According to LAK ΔSCF on r2SCAN geometries, the nearest metal to an H on metal at an O vacancy holding one H (charge +1) in amorphous InGaZnO4 of low density (4.75 g/cm³) (remark: not checked against measurements; a learned potential made the glass; without the cell's charged background, about 0.2 eV higher per unit of positive charge) has a ΔEB(Zn 2p) relative to the Zn average in the defect-free film (mean of 4 sites where the atom is Zn) of 0.29 eV, a minimum Zn 2p core-level shift (CLS) across 4 Zn sites, referenced to the mean Zn binding energy in the defect-free film of -0.03 eV and a Zn 2p core-level binding energy shift relative to the Zn average in the defect-free film (maximum over 4 sites where the atom is Zn) of 0.61 eV.

At the HSE06 + one-dimensional multiphonon theory level, Pd on Hf's site in monoclinic HfO2 in P21/c (net spin 1 μB at charge -1 and 0 μB at charge -2, in a metastable form at charge -1) (remark: the carrier changes its orbital on the way; the host also self-traps holes; from an extrapolated curve; other routes probably dominate; near or past the s-wave limit, so it only shows fast capture; depends on where the coupling is taken; such values missed their lab check badly, and real capture can be far faster) shows a direct non-radiative multiphonon capture cross-section for holes at room temperature, defect initially in charge state -2 of 5e-15 cm², a direct non-radiative multiphonon capture cross-section for holes at 150 K, defect initially in charge state -2 of 3e-15 cm², a direct non-radiative multiphonon capture cross-section for holes at 450 K, defect initially in charge state -2 of 9e-15 cm², a hole trapping coefficient at room temperature via direct multiphonon emission, trap charge state -2 prior to capture of 3.3e-08 cm³/s and an activation energy of the hole capture cross section near 300 K for charge state -2 of 0.03 eV.

At the r2SCAN+rVV10 level, Rh_5/(2×2)-O/Ru(0001) (θ_O = 0.25 ML, O at hcp sites) (lowest form found, unreacted with the surface) (remark: this method missed its lab check; rests on an intact structure that is metastable against reacting with the surface; the slab's magnetism may be an artefact) shows an energy per metal atom referenced to the bulk phase of the metal of 1.09 eV, a binding energy per atom relative to free atoms (positive = bound) of 4.70 eV and an E_frag (3 + 2 atoms, fragments adsorbed) of 0.95 eV.

According to r2SCAN molecular dynamics, the recoil ejection of H from the surface of rearranged form of α-cristobalite SiO2(101) with NH2 (kick along the outward normal to the H atom, which has 1 H-N bond to the surface and is outermost, 1.63 nm² cell at 0 K, one trajectory after a recoil of 5.469 eV) has a peak restoring force on H of 5.66 eV/Å, a vertical rise Δz of H at maximum force of 0.44 Å, a polar emission angle as the H comes clear of the surface of 33 °, a lateral KE of the ejected H as it comes clear of 0.07 eV, a kinetic energy in the slab upon escape of the hydrogen atom of 0.17 eV and a max atomic displacement (slab atoms, at the time of H escape) of 0.67 Å.